Computed values

Task: estimate the r2SCAN+rVV10 result for Zn substituting for Al in Mn2CoAl [F-43m] (25% Zn) (remark: doubtful: the run may have ended in a false, metastable or unconverged electronic or spin state).
Answer: M_tot per cell 31 μB and maximum spin magnetic moment on a single atom 3.594 μB

Q: What does SOGGA11 give for Si(B) in YbBO₃ (ytterbium orthoborate) [R3̄c] (1/8 substitution) (remark: 4f levels left out; 4f moments left out)?
A: The M_tot per cell is 1 μB and the maximum spin magnetic moment on a single atom is 0.246 μB.

Task: estimate the DFT-r2SCAN result for C(O) (site 3 of 4) in monoclinic lanthanum orthotantalate (dopant: C, 3.12%).
Answer: M_tot per cell 2 μB and maximum spin magnetic moment on a single atom 1.080 μB

Q: What does DFT-PBEsol give for Alᵢ[0] in ordered Sr₀.₅Ca₀.₅Al₂O₄ [Imm2] (periodic cell with 42 atoms)?
A: The M_tot per cell is 1 μB and the maximum spin magnetic moment on a single atom is 0.072 μB.

Task: estimate the BEEF-vdW result for V(Al)[0] (site 1 of 3) in ordered Sc₀.₅Al₀.₅N [P4mm] (periodic cell with 48 atoms) (remark: doubtful: the moment doesn't fit the electron count, so bands are partly filled on this k-mesh).
Answer: M_tot per cell 1.122 μB and maximum spin magnetic moment on a single atom 0.123 μB

Task: estimate the HSE03 result for Mn(Te)[0] in MnTe₂ (manganese ditelluride) [Cmcm] (periodic cell with 24 atoms).
Answer: M_tot per cell 4.099 μB and maximum spin magnetic moment on a single atom 4.408 μB

Q: What does r2SCAN+D3(BJ) give for In(Sn) (site 1 of 2) in Cd1 O2 Sn1 [P2₁/m] (1/8 substitution)?
A: The M_tot per cell is 1 μB and the maximum spin magnetic moment on a single atom is 0.070 μB.

Q: What does DFT-HSE06 give for Nb(Mo) in Ba2 Co1 Mo1 O6 [Fm3̄m] (1/4 substitution)?
A: The M_tot per cell is 13 μB and the maximum spin magnetic moment on a single atom is 3.099 μB.

Q: What does PBEsol+SOC give for Sb(Pb) in Br6 Ge1 Pb2 [P3̄1m] (1/6 substitution) (remark: doubtful: the cell's symmetry or starting geometry may have kept it from a lower structure)?
A: The M_tot per cell is 0.328 μB and the maximum spin magnetic moment on a single atom is 0.094 μB.

Q: What does r2SCAN+rVV10 give for a neutral As-on-Cl antisite in Sr2AsCl [R-3m] (28-atom cell) (remark: doubtful: the moment doesn't fit the electron count, so bands are partly filled on this k-mesh)?
A: The M_tot per cell is 1.773 μB and the maximum spin magnetic moment on a single atom is 0.496 μB.

Q: What does DFT-r2SCAN give for Ru(Zn) in LN-type zinc tin trioxide (1/8 substitution)?
A: The M_tot per cell is 0.074 μB and the maximum spin magnetic moment on a single atom is 0.057 μB.

Q: What does SOGGA give for a neutral Ti-on-Ag antisite (site 2 of 2) in K2Ag2TiSe4 [C222] (36-atom cell)?
A: The M_tot per cell is 1 μB and the maximum spin magnetic moment on a single atom is 0.316 μB.